- Mo2O2BrCl5 (P21): r2SCAN+U+rVV10 B0 14 GPa
- Mg2CrBi (I4/mmm): r2SCAN+rVV10 E_form 0.1 eV per atom
- FeB3O6 (P63/mmc), reaction: cathode_Li: the RPA on a reaction (on r2SCAN's orbitals, with some energies from r2SCAN+U) (remark: from its rivals) average potential for lithium uptake down to 1.5 V in the random phase approximation 2.59 V
- GaAlO3 (R3c): r²SCAN density 5.32 g/cm^3, decomposition energy (negative if stable) 15 meV per atom, cohesive energy 5.67 eV per atom
- BiInNbTe5 (P3): r2SCAN+rVV10 (remark: the magnetic order is undecided) magnetization M 0.1 Bohr magnetons per atom
- Co2GaGe (10-11) (P-6m2): r²SCAN surface energy 1.2 J/m^2
- lutetium nickelate perovskite (P21/c): r2SCAN+U computed Eg^dir 0.56 eV
- TiTa3N6 (R3): r²SCAN volume 11 Å³ per atom
- Nb2B (I4/mcm): r²SCAN magnetization M 0.0 Bohr magnetons per atom
- LiPN2 (I-42d): AFQMC on cohesion (with the RPA's size correction) AFQMC cohesive energy 4.64 eV per atom, correlation fraction of the cohesive energy (E_coh^corr/E_coh) 45 %
- τ-Ti3Co20B6: r²SCAN magnetization M 0.8 Bohr magnetons per atom [experiment: Ti3Co20B6 (phase not stated): saturation moment per atom 0.469 μB (4.2 K, at 1.8 T)]
- Ba5(BO3)3Br (C2221): r²SCAN computed Eg^dir 4.47 eV